{"formula": "triclinic MoWTa2Se8", "sg": "P1", "xc": "r2SCAN meta-GGA", "density of states within about 0.4 eV of the Fermi level [states/eV per atom]": 0.455}
{"formula": "monoclinic Zr5C3N2", "sg": "C2/m", "case": "Nb-on-Zr substitution (site 3 of 3), 1-in-15 replacement", "xc": "HSEsol", "density of states within about 0.4 eV of the Fermi level [states/eV per atom]": 0.206}
{"formula": "rhombohedral La5Ca3Se8", "sg": "R-3m", "xc": "DFT (PBEsol)", "density of states within about 0.4 eV of the Fermi level [states/eV per atom]": 0.451}
{"formula": "tetragonal InPt2Np2", "sg": "P4/mbm", "xc": "r2SCAN meta-GGA", "remark": "not the ground state", "density of states within about 0.4 eV of the Fermi level [states/eV per atom]": 0.954, "spin polarisation near the Fermi level [%]": 43.29, "largest spin moment on one atom [μB]": 3.515}
{"formula": "trigonal niobium monosulfide", "sg": "P3m1", "xc": "r2SCAN+D3(BJ)", "density of states within about 0.4 eV of the Fermi level [states/eV per atom]": 0.557}
{"formula": "hexagonal ZrHfN2", "sg": "P-6m2", "case": "Ti-on-Hf substitution, 1-in-9 replacement", "xc": "r2SCAN+D3(BJ)", "density of states within about 0.4 eV of the Fermi level [states/eV per atom]": 0.257}
{"formula": "Ca3Zn4", "sg": "Immm", "xc": "r2SCAN+D4", "density of states within about 0.4 eV of the Fermi level [states/eV per atom]": 0.644}
{"formula": "Hf10In3Sb3", "sg": "P-62m", "xc": "SCAN+rVV10", "density of states within about 0.4 eV of the Fermi level [states/eV per atom]": 0.596}